ωB97M-V/SMD//B3LYP-D4 gives Si-N bond breaking in silicon oxynitride (modeled by the cluster Si(OSiH3)(NH2)2-NHSiH3) by H2O with assistance from H3PO4 in aqueous solution (3 further explicit waters, etchant at 1 mol/L, associative path) (remark: this method missed its lab check) a free energy of the seventh intermediate, an adduct, with respect to the isolated reactants at 25 °C of -4.3 kJ mol⁻¹, a Gibbs energy of the eighth transition state relative to the separated reactants (Si-N breaks, 25 °C) of 12.6 kJ/mol and a relative Gibbs energy of the post-reaction complex (25 °C, separated reactants as zero) of -68.7 kJ mol⁻¹.

ωB97M-V/C-PCM//B3LYP-D4 predicts that aqueous-phase silicon–nitrogen bond hydrolysis assisted by H3PO4 in silicon nitride modeled as the Si(NH2)2(OH)-N(SiH3)2 cluster (3 further explicit waters, etchant at 1 mol/L, associative path) (remark: this method missed its lab check) has a free energy of the seventh intermediate, an adduct, with respect to the isolated reactants at 25 °C of 4.4 kJ mol⁻¹, a Gibbs energy of the eighth transition state relative to the separated reactants (H transfer, 25 °C) of 14.7 kJ/mol, a Gibbs energy of the eighth intermediate relative to the separated reactants (adduct, 25 °C) of -18.6 kJ/mol, a Gibbs energy of the ninth transition state relative to the separated reactants (Si-N breaks, 25 °C) of -3.3 kJ/mol and a relative Gibbs energy of the post-reaction complex (25 °C, separated reactants as zero) of -60.6 kJ mol⁻¹.